DFT results

Ga₂AuMg₆ in P-62m, No. 189, wavelength: 300, thickness: 10 by DFT (PBEsol) -> b* value 0.00, chroma in the L*a*b* color space 2, integrated solar absorptance A_sol of an optically flat surface 21 %, visible light transmittance of a film 10 nm thick 17 %, energy width of the hyperbolic regime 0.00 eV, polarised reflectance contrast ΔR at 300 nm 0 points
CaTe₃ in Im-3m, No. 229, wavelength: 633, thickness: 10 by DFT (PBEsol) -> b* value 45, chroma in the L*a*b* color space 45, integrated solar absorptance A_sol of an optically flat surface 19 %, visible light transmittance of a film 10 nm thick 80 %, energy width of the hyperbolic regime 0.00 eV, polarised reflectance contrast ΔR at 633 nm 0 points
IrMgLi in P6₃/mmc, No. 194, wavelength: 633, thickness: 10 by DFT (PBEsol) -> b* value 8, chroma in the L*a*b* color space 10, integrated solar absorptance A_sol of an optically flat surface 36 %, visible light transmittance of a film 10 nm thick 21 %, energy width of the hyperbolic regime 0.00 eV, polarised reflectance contrast ΔR at 633 nm 8 points
Ti₂Li₃O₅ in C2/m, No. 12, wavelength: 633, thickness: 200 by DFT (PBEsol) -> b* value -3, chroma in the L*a*b* color space 8, integrated solar absorptance A_sol of an optically flat surface 70 %, visible light transmittance of a film 200 nm thick 22 %, energy width of the hyperbolic regime 1.10 eV, polarised reflectance contrast ΔR at 633 nm 19 points